clean Si(001)-2×1 at an in-plane strain of −3.0%, neutral In atom on Si's site, surface cell area 2.22 nm² / r2SCAN+rVV10 (remark: this method missed its lab check; includes a rearrangement of the surface; may include the trapping of the dopant's carrier) / ΔE(9→4) under a dimer row, negative when favorable -0.44 eV